DFT-PBEsol run on Ti4AuAsN2 (#187), point defect P_As, substitution level 1/4 finished: mean density of states in a window of roughly ±0.4 eV centred on EF = 0.499 states/eV per atom
DFT-r2SCAN run on Ca2MgMoO6 (#225) (remark: doubtful) finished: hole effective mass (harmonic mean over directions) = 1.301 m_0
DFT-r2SCAN run on ZrNi5As (#123), point defect Sn_As, substitution level 1/4 finished: a = 3.750 Å, unit-cell parameter c = 6.644 Å, doped-site bond distance d_avg, averaged over the 8 nearest neighbours = 2.476 Å, change in cell volume per atom = 2.220 %
r2SCAN+rVV10 run on Ca2PbBr6 (#162), (10-10) slab, thickness t = 18.9 Å finished: ionization potential = 6.5 eV